First-principles data

Within r2SCAN on r2SCAN+rVV10 geometries, a C atom (in C5H7O2; bonded to O and 2 C; one of 2 alike) of reacted acetylacetone (enol) (split into C5H7O2 (on Hf) and H (on N)) on aminated monoclinic HfO₂(001) with 3.8 × 10¹⁴ cm⁻² bridging NH₂ and 3.8 × 10¹⁴ cm⁻² bridging OH (coverage = 0.95/nm2) (remark: the surface is metastable, as it has a lower form; other products may be lower; less sure, as electrons probably drifted into a level that the hole pulls down) is found to have a C Bader charge (core-hole state, incl. hole charge) of -0.46 e and a core-hole-induced increase in the adsorbate's Bader electron count (overestimates CT) of 0.26.

Within r2SCAN on r2SCAN+rVV10 geometries, a C atom (in C7H10HfN; bonded to H, 2 C and Hf; one of 5 alike) of the adsorbed product of the step O-Hf(C5H5)(NMe2)2* → O-Hf(C5H5)(NMeCH2)* + HNMe2 (earlier: HfCp(NMe2)3 binds at O-H and loses NMe2 as HNMe2) on silanol-terminated SiO₂ (α-cristobalite, (101) face) with 4.9 single ≡Si–OH sites per nm² (coverage = 0.61/nm2) (remark: the product may have lower forms) is found to have a ground-state q_Bader(C) of -0.12 e, a C Bader charge (core-hole state, incl. hole charge) of -1.27 e, a core-hole-induced increase in the adsorbate's Bader electron count (overestimates CT) of 0.12 and an initial-state C 1s CLS range over like atoms (max − min) of 0.20 eV.

A C interstitial defect (Cᵢ) in CuAl₂ (copper dialuminide) (space group I4/mcm, #140) (θ phase, 96-atom host supercell) was studied in DFT-r2SCAN, where its C Bader charge equals -2.62 e, its nearest C–Al separation equals 1.96 Å, its number of atoms in the first coordination shell around C equals 4, its relaxation volume ΔV_rel equals 7.5 Å³, its minimum elastic dipole eigenvalue P_min equals 4.5 eV and its intermediate principal value of the double-force tensor equals 4.5 eV.

Within r2SCAN on r2SCAN+rVV10 geometries, a C atom (in C6H18HfN3; bonded to 3 H and N; one of 6 alike) of the adsorbed product of the step O-H* + Hf(NMe2)4 → O-Hf(NMe2)3* + HNMe2 on GaAs(110) fully covered with Ga-OH and As-H groups (one OH per top Ga, one H per top As) (coverage = 0.74/nm2) (remark: the surface is metastable, as it has a lower form; the product may have lower forms) is found to have a ground-state q_Bader(C) of 0.39 e, a C Bader charge (core-hole state, incl. hole charge) of -0.75 e, a core-hole-induced increase in the adsorbate's Bader electron count (overestimates CT) of 0.10 and an initial-state C 1s CLS range over like atoms (max − min) of 0.30 eV.

A C atom (in C3H9Pt; bonded to 3 H and Pt, and to Ti of the surface; one of 2 alike) of reacted Pt(MeCp)Me3 (split into C3H9Pt (on Si and Ti) and C6H7 (on Ti)) on bare (001) surface of C54-TiSi₂ (coverage = 0.64/nm2) was studied in r2SCAN on r2SCAN+rVV10 geometries (remark: the thin slab distorts; the surface is metastable, as it has a lower form; other products may be lower), where its ground-state q_Bader(C) equals -0.34 e, its C Bader charge (core-hole state, incl. hole charge) equals -1.13 e, its core-hole-induced increase in the adsorbate's Bader electron count (overestimates CT) equals 0.60 and its initial-state C 1s CLS range over like atoms (max − min) equals 0.17 eV.

The F-O pair (Fᵢ–Oᵢ) in 4H-silicon carbide (4H polytype, -1 charge state, C site with 4 Si neighbors at 1.88–1.90 Å) was studied in DFT-r2SCAN, where its mean QTAIM charge q(C) of 3 atoms 2.9 Å from the centre of the defect equals -2.69 e, its Bader effective charge of an individual C atom at a distance of 3.5 Å from the defect center equals -2.71 e, its Bader effective charge of an individual C atom at a distance of 3.6 Å from the defect center equals -2.71 e, its Bader effective charge of an individual Si atom at a distance of 4.2 Å from the defect center equals 2.77 e and its Bader effective charge of an individual C atom at a distance of 4.3 Å from the defect center equals -2.75 e.

Within r2SCAN on r2SCAN+rVV10 geometries, a C atom (bonded to H, 2 C and Zr; one of 5 alike) of intact adsorbed ZrCp(NMe2)3 on CoSi₂(111) (bare, Si-Co-Si termination) (coverage = 0.91/nm2) is found to have a ground-state q_Bader(C) of -0.14 e and an initial-state C 1s CLS range over like atoms (max − min) of 0.07 eV.

A C atom (bonded to 2 F and C, and to O of the surface) of intact adsorbed hexafluorobutadiene on O-covered Ir(111) (0.25 ML, fcc sites, 2×2) (coverage = 0.98/nm2) was studied in r2SCAN on r2SCAN+rVV10 geometries (remark: at best metastable, as a reacted form is lower; a bond of the surface opens), where its ground-state q_Bader(C) equals 1.83 e, its C Bader charge (core-hole state, incl. hole charge) equals 0.69 e and its core-hole-induced increase in the adsorbate's Bader electron count (overestimates CT) equals 1.27.

A C atom (in C4H8O; bonded to 2 H and 2 C; one of 2 alike) of reacted butanal (turned into C4H9O2 (with OH from the slab, on Ti)) on TiN(111), with a full layer of O in the places of the next N, and H on one O in three (coverage 1.08 per nm²) was studied in r2SCAN on r2SCAN+rVV10 geometries (remark: an idealized termination; other products may be lower; the hole is probably overscreened in this small cell), where its C Bader charge (core-hole state, incl. hole charge) equals -1.06 e and its core-hole-induced increase in the adsorbate's Bader electron count (overestimates CT) equals 0.21.

Within r2SCAN on r2SCAN+rVV10 geometries, a C atom (bonded to 2 H, O and C; one of 2 alike) of intact adsorbed ethylene glycol on clean Cu(111) surface (coverage = 1.14/nm2) is found to have a ground-state q_Bader(C) of 0.53 e, a C Bader charge (core-hole state, incl. hole charge) of -0.56 e, a core-hole-induced increase in the adsorbate's Bader electron count (overestimates CT) of 0.37 and an initial-state C 1s CLS range over like atoms (max − min) of 0.10 eV.

A C atom (bonded to 3 H and S) of intact adsorbed MeSH on a-Al₂O₃ (7.2 OH/nm²) (coverage = 0.90/nm2) was studied in r2SCAN on r2SCAN+rVV10 geometries (remark: one small patch, and a learned potential made the glass; the surface is metastable, as it has a lower form), where its ground-state q_Bader(C) equals -0.14 e, its C Bader charge (core-hole state, incl. hole charge) equals -1.14 e and its core-hole-induced increase in the adsorbate's Bader electron count (overestimates CT) equals 0.11.

Within r2SCAN on r2SCAN+rVV10 geometries, a C atom (in C2H5; bonded to 3 H and C, and to Mo of the surface) of reacted AlEt3 (split into C4H10Al (on Mo) and C2H5 (on Mo)) on bare Mo(110) (coverage 0.89 per nm²) (remark: other products may be lower) is found to have a ground-state q_Bader(C) of -0.05 e, a C Bader charge (core-hole state, incl. hole charge) of -1.11 e and a core-hole-induced increase in the adsorbate's Bader electron count (overestimates CT) of 0.62.

Within r2SCAN on r2SCAN+rVV10 geometries, a C atom (in C12H27HfO3; bonded to O and 3 C; one of 3 alike) of the adsorbed product of the step N-H* + Hf(OtBu)4 → N-Hf(OtBu)3* + tBuOH on NH₂/NH-terminated β-Si₃N₄(0001) with 6.0 NH₂ nm⁻² and 6.0 NH nm⁻² (coverage = 0.67/nm2) (remark: the product may have lower forms) is found to have a ground-state q_Bader(C) of 0.58 e, a C Bader charge (core-hole state, incl. hole charge) of -0.51 e, a core-hole-induced increase in the adsorbate's Bader electron count (overestimates CT) of 0.11 and an initial-state C 1s CLS range over like atoms (max − min) of 0.12 eV.

A C atom (in CO; bonded to O, and to Ru of the surface) of reacted Cr(CO)6 (split into C5CrO5 (on Ru) and CO (on Ru)) on (2×2)-O_hcp/Ru(0001) at θ_O = 0.25 (coverage = 0.99/nm2) was studied in r2SCAN on r2SCAN+rVV10 geometries (remark: other products may be lower), where its ground-state q_Bader(C) equals 0.92 e, its C Bader charge (core-hole state, incl. hole charge) equals 0.26 e and its core-hole-induced increase in the adsorbate's Bader electron count (overestimates CT) equals 1.10.

Within r2SCAN on r2SCAN+rVV10 geometries, a C atom (bonded to 3 F and C; one of 2 alike) of intact adsorbed hexafluoroacetylacetone (enol) on clean NiAl(110) (coverage = 1.08/nm2) is found to have a ground-state q_Bader(C) of 1.83 e, a C Bader charge (core-hole state, incl. hole charge) of 0.83 e, a core-hole-induced increase in the adsorbate's Bader electron count (overestimates CT) of 0.63 and an initial-state C 1s CLS range over like atoms (max − min) of 0.17 eV.

Within r2SCAN on r2SCAN+rVV10 geometries, a C atom (bonded to 3 F and C) of gaseous 2,2,2-trifluoroethanol (CF3CH2OH) (in the isolated-molecule limit) is found to have a ground-state q_Bader(C) of 1.81 e and a C Bader charge (core-hole state, incl. hole charge) of 0.86 e.

Within r2SCAN on r2SCAN+rVV10 geometries, a C atom (bonded to 2 H, N and C; one of 2 alike) of intact adsorbed HNEt2 on bare RuAl(110) (coverage 1.00 per nm²) (remark: the hole is probably overscreened in this small cell) is found to have a C Bader charge (core-hole state, incl. hole charge) of -0.77 e and a core-hole-induced increase in the adsorbate's Bader electron count (overestimates CT) of 0.41.

A C atom (bonded to 3 H and C; C-C 1.53 Å; one of 3 alike) of gaseous (tert-butylimido)tris(ethylmethylamido)tantalum (Ta(NtBu)(NEtMe)3) (isolated molecule) was studied in r2SCAN on r2SCAN+rVV10 geometries, where its ground-state q_Bader(C) equals -0.04 e and its C Bader charge (core-hole state, incl. hole charge) equals -1.05 e.

Within DFT-r2SCAN, interstitial C in Ni3Si (space group Pm-3m) (most stable site, C next to 6 Ni) is found to have a C Bader charge of -0.77 e and a V_Bader(C) of 6.4 Å³.

Cᵢ diffusion in Pt (platinum) (space group Fm3̄m, #225) (highest saddle point along the three-dimensional migration path, C with 4 Pt in its first coordination shell) was studied in DFT-r2SCAN (remark: run without spin, though r2SCAN would give the crystal moments), where its C Bader charge equals -0.23 e and its V_Bader(C) equals 6.6 Å³.

Within r2SCAN on r2SCAN+rVV10 geometries, a C atom (in C4H13N2OTi; bonded to 3 H and N; one of 4 alike) of the adsorbed product of the step O-Ti(NMe2)3* + H2O → O-Ti(NMe2)2(OH)* + HNMe2 (earlier: Ti(NMe2)4 binds at O-H and loses NMe2 as HNMe2) on hydroxylated anatase TiO₂(001) slab with 4.7 terminally bound OH per nm² of surface (coverage = 0.78/nm2) (remark: the real surface's full reconstruction is left out; the product may have lower forms) is found to have a ground-state q_Bader(C) of 0.45 e, a C Bader charge (core-hole state, incl. hole charge) of -0.73 e, a core-hole-induced increase in the adsorbate's Bader electron count (overestimates CT) of 0.15 and an initial-state C 1s CLS range over like atoms (max − min) of 0.25 eV.

Within r2SCAN on r2SCAN+rVV10 geometries, a C atom (in CH3; bonded to 3 H, and to Si of the surface) of reacted AlMe3 (split into C2H6AlF (with F from the slab, on F) and CH3 (on Si)) on fluorine-passivated Si(100)-2×1 surface with a single F on every dimer atom (coverage = 0.85/nm2) (remark: other products may be lower) is found to have a ground-state q_Bader(C) of -0.77 e, a C Bader charge (core-hole state, incl. hole charge) of -1.44 e and a core-hole-induced increase in the adsorbate's Bader electron count (overestimates CT) of 0.29.

Within r2SCAN on r2SCAN+rVV10 geometries, a C atom (bonded to O and 2 C; one of 4 alike) of gaseous bis(hexafluoroacetylacetonato)palladium (Pd(hfac)2) (in the isolated-molecule limit) is found to have a ground-state q_Bader(C) of 0.75 e and a C Bader charge (core-hole state, incl. hole charge) of -0.29 e.

A C atom (in C9H24HfN3; bonded to 3 H and N; one of 3 alike) of the adsorbed product of the step N-H* + Hf(NEtMe)4 → N-Hf(NEtMe)3* + HNEtMe on AlN(101̄0) fully covered with Al-NH₂ and N-H groups (one NH₂ per top Al, one H per top N) (coverage = 1.08/nm2) was studied in r2SCAN on r2SCAN+rVV10 geometries (remark: the product may have lower forms), where its ground-state q_Bader(C) equals 0.35 e, its C Bader charge (core-hole state, incl. hole charge) equals -0.75 e, its core-hole-induced increase in the adsorbate's Bader electron count (overestimates CT) equals 0.14 and its initial-state C 1s CLS range over like atoms (max − min) equals 0.40 eV.